Calculated properties

With r2SCAN meta-GGA, we obtain for Sc4IrCu3 (P4/mmm) a hyperbolic bandwidth of 0.00 eV and an average interband dielectric loss factor ε″ over the 800–2500 nm band of 22.
Calculations on SrAu6Bi2 intermetallic (Immm) with r2SCAN meta-GGA yield a hyperbolic bandwidth of 0.00 eV and an average interband dielectric loss factor ε″ over the 800–2500 nm band of 35.
With r2SCAN meta-GGA, we obtain for MgMn2Ni9 (P4/mmm) a hyperbolic bandwidth of 0.00 eV and an average interband dielectric loss factor ε″ over the 800–2500 nm band of 37.
With r2SCAN meta-GGA, we obtain for Sc6Ni2Pt intermetallic (Immm) a hyperbolic bandwidth of 0.00 eV and an average interband dielectric loss factor ε″ over the 800–2500 nm band of 33.
Calculations on strontium palladium silver antimonide (SrPdAgSb2) (P4/nmm) with r2SCAN meta-GGA yield a hyperbolic bandwidth of 0.00 eV and an average interband dielectric loss factor ε″ over the 800–2500 nm band of 29.
Calculations on Ca5CuZn4 intermetallic (P4/mmm) with r2SCAN meta-GGA yield a hyperbolic bandwidth of 0.00 eV and an average interband dielectric loss factor ε″ over the 800–2500 nm band of 12.
With r2SCAN meta-GGA, we obtain for Zr2RhGa8 intermetallic (P4/mmm) a hyperbolic bandwidth of 0.00 eV and an average interband dielectric loss factor ε″ over the 800–2500 nm band of 39.
Calculations on yttrium iridium copper germanide (Y2IrCu3Ge4) (P-4m2) with r2SCAN meta-GGA yield a hyperbolic bandwidth of 0.00 eV and an average interband dielectric loss factor ε″ over the 800–2500 nm band of 37.
With r2SCAN+rVV10, we obtain for Sr6IrPt intermetallic (Amm2) a hyperbolic bandwidth of 0.00 eV and an average interband dielectric loss factor ε″ over the 800–2500 nm band of 26.
Calculations on Rh3Pt3Zn2 intermetallic (Pmmm) with r2SCAN meta-GGA yield a hyperbolic bandwidth of 0.00 eV and an average interband dielectric loss factor ε″ over the 800–2500 nm band of 62.
Calculations on La3Ge3Si2 (Cmcm) with r2SCAN meta-GGA yield a hyperbolic bandwidth of 0.00 eV and an average interband dielectric loss factor ε″ over the 800–2500 nm band of 43.
With r2SCAN meta-GGA, we obtain for Zr8Ta (I4/mmm) a hyperbolic bandwidth of 0.00 eV and an average interband dielectric loss factor ε″ over the 800–2500 nm band of 30.